Crystal	Space group	Theory	Result
NiCuBaF7	No. 5	r²SCAN+U	elastic tensor component C46 1.0 GPa
Sn12YbNa10	No. 217	r2SCAN	elastic tensor component C11 34.7 GPa; elastic tensor component C12 18.4 GPa; elastic tensor component C44 16.3 GPa
CuP10	P-1	r²SCAN+rVV10	elastic tensor component C24 -28.1 GPa; elastic tensor component C25 1.9 GPa; elastic tensor component C26 -6.7 GPa; elastic tensor component C34 -44.3 GPa; elastic tensor component C35 -2.7 GPa; elastic tensor component C36 -2.7 GPa
MnLaF7	No. 14	r²SCAN+U	elastic tensor component C11 98.8 GPa; elastic tensor component C12 27.6 GPa; elastic tensor component C13 44.3 GPa; elastic tensor component C22 43.0 GPa; elastic tensor component C23 30.7 GPa; elastic tensor component C33 80.0 GPa
Ta2PtAl	Immm	r2SCAN	elastic tensor component C44 94.7 GPa; elastic tensor component C55 131 GPa; elastic tensor component C66 106 GPa
TmTaO4	P2/c	r2SCAN	elastic tensor component C46 -3.1 GPa
Sr2Pt3O8	C2/m	r2SCAN	elastic tensor component C46 -2.2 GPa
Sn4RuLa2	No. 38	r2SCAN	elastic tensor component C11 114 GPa; elastic tensor component C12 42.2 GPa; elastic tensor component C13 53.0 GPa; elastic tensor component C22 120 GPa; elastic tensor component C23 54.3 GPa; elastic tensor component C33 88.7 GPa